| Crystal | Space group | Case | Theory | Surface energy σ [J/m^2] |
|---|---|---|---|---|
| ScNi4Si | Cmmm | (041) surface, no spin | DFT (PBEsol) | 2.2 |